[DFT (LDA)] polar orthorhombic (Pca21) Hf0.5Zr0.5O2 with La on 6.25% of the cation sites and compensating vacancies on 1.56% of the O sites, (111) film at -3% biaxial strain, one quasi-random Hf15Zr15La2O63 cell, uniform polarization reversal with oxygen crossing the cation planes, through Pbcm (remark: the same calculation in r2SCAN+rVV10 missed its lab check; real films switch at far lower fields): intrinsic E_c from the steepest slope of the path (forward) = 14.0 MV/cm, intrinsic E_c from the steepest slope of the path (backward) = 14.0 MV/cm
[DFT-r2SCAN] polar orthorhombic (Pca21) Hf0.5Zr0.5O2 with Al on 6.25% of the cation sites and compensating vacancies on 1.56% of the O sites, (111) film at +2% biaxial strain, one quasi-random Hf15Zr15Al2O63 cell, uniform polarization reversal through the tetragonal structure (remark: the same calculation in r2SCAN+rVV10 missed its lab check; the tetragonal structure is distorted; real films switch at far lower fields): intrinsic E_c from the steepest slope of the path (forward) = 8.4 MV/cm, intrinsic E_c from the steepest slope of the path (backward) = 7.0 MV/cm
[r²SCAN+rVV10] polar orthorhombic (Pca21) ZrO2 with Ca on 3.12% of the cation sites and compensating vacancies on 1.56% of the O sites, (111) film, -2% biaxial strain, Zr31CaO63 SQS cell, homogeneous polarization switching via the tetragonal phase (remark: this method missed its lab check; real films switch at far lower fields): intrinsic E_c from the steepest slope of the path (forward) = 7.6 MV/cm, intrinsic E_c from the steepest slope of the path (backward) = 6.2 MV/cm
[DFT-r2SCAN] polar orthorhombic (Pca21) ZrO2 with Y on 6.25% of the cation sites and compensating vacancies on 1.56% of the O sites, (001) film, 0% biaxial strain, Zr30Y2O63 SQS cell, homogeneous polarization switching via the tetragonal phase (remark: the same calculation in r2SCAN+rVV10 missed its lab check; real films switch at far lower fields): intrinsic E_c from the steepest slope of the path (forward) = 7.7 MV/cm, intrinsic E_c from the steepest slope of the path (backward) = 5.3 MV/cm
[DFT-r2SCAN] polar o-phase ZrO2 with Ce replacing 6.25% of the cations plane by plane, in adjacent cation planes normal to its b axis, zero stress, Zr30Ce2O64 supercell, homogeneous switching via Pbcm with O atoms crossing the cation planes (remark: the same calculation in r2SCAN+rVV10 missed its lab check; real films switch at far lower fields): intrinsic E_c from the steepest slope of the path (forward) = 14.3 MV/cm, intrinsic E_c from the steepest slope of the path (backward) = 14.3 MV/cm
[DFT-r2SCAN] cation-codoped polar orthorhombic ZrO2 containing Al (3.12% of cation sites) and Ta (3.12% of cation sites), zero stress, one Zr30AlTaO64 SQS supercell, coherent switching path through the t-phase (remark: the same calculation in r2SCAN+rVV10 missed its lab check; real films switch at far lower fields): intrinsic E_c from the steepest slope of the path (forward) = 6.9 MV/cm, intrinsic E_c from the steepest slope of the path (backward) = 8.9 MV/cm
[DFT-r2SCAN] Sc-doped wurtzite AlN with Sc on 33.3% of cation sites, confined to alternate (0001) planes, unstressed, Al32Sc16N48 simulation cell, collective (uniform) polarization switching through a layered hexagonal intermediate structure (remark: the same calculation in r2SCAN+rVV10 missed its lab check; real films switch at far lower fields): intrinsic E_c from the steepest slope of the path (forward) = 17.8 MV/cm, intrinsic E_c from the steepest slope of the path (backward) = 17.9 MV/cm
[DFT (LDA)] polar orthorhombic ZrO2 (space group Pca2₁), 0% biaxially strained (001) film, homogeneous polarization reversal by polar/spacer layer interchange (remark: the same calculation in r2SCAN+rVV10 missed its lab check; real films switch at far lower fields): intrinsic E_c from the steepest slope of the path (forward) = 11.1 MV/cm, intrinsic E_c from the steepest slope of the path (backward) = 11.0 MV/cm
[r²SCAN+rVV10] polar Pca2₁ HfO2 with cation-site Ta and anion-site N fractions of 6.25% and 3.12% respectively, zero stress, one Hf30Ta2O62N2 SQS supercell, coherent switching path through the t-phase (remark: this method missed its lab check; the tetragonal structure is distorted; real films switch at far lower fields): intrinsic E_c from the steepest slope of the path (forward) = 17.7 MV/cm, intrinsic E_c from the steepest slope of the path (backward) = 21.0 MV/cm
[DFT-PBEsol] wurtzite Al0.75Sc0.25N containing 4.17 at.% gadolinium relative to total cations, fully relaxed, one Al34Sc12Gd2N48 SQS, uniform switching through the layered hexagonal (P6_3/mmc) structure (remark: the same calculation in r2SCAN+rVV10 missed its lab check; real films switch at far lower fields): intrinsic E_c from the steepest slope of the path (forward) = 14.4 MV/cm, intrinsic E_c from the steepest slope of the path (backward) = 13.9 MV/cm
[DFT (LDA)] Ti-substituted Pca2₁ Hf0.5Zr0.5O2, 6.25% of cation sites, fully relaxed, one Hf15Zr15Ti2O64 SQS, uniform shift-across (SA) switching path through Pbcm, O passing through the cation planes (remark: the same calculation in r2SCAN+rVV10 missed its lab check; real films switch at far lower fields): intrinsic E_c from the steepest slope of the path (forward) = 15.9 MV/cm, intrinsic E_c from the steepest slope of the path (backward) = 15.9 MV/cm
[DFT-r2SCAN] W-substituted orthorhombic Pca2_1 Hf0.5Zr0.5O2 (W on 12.5% of cation sites) compensated by vacancies on 6.25% of cation sites, fully relaxed, one Zr14Hf12W4O64 SQS, uniform shift-across (SA) switching path through Pbcm, O passing through the cation planes (remark: the same calculation in r2SCAN+rVV10 missed its lab check; the polar phase is strongly distorted; real films switch at far lower fields): intrinsic E_c from the steepest slope of the path (forward) = 35.7 MV/cm, intrinsic E_c from the steepest slope of the path (backward) = 14.6 MV/cm